First-principles data

| Compound | Symmetry | Case | Method | Density of states within about 0.2 eV of the Fermi level [states/eV per atom] |
|---|---|---|---|---|
| AlY4Cl5 | C2/m | (010) surface, 5.6 Å slab | GGA-PBEsol | 0.760 |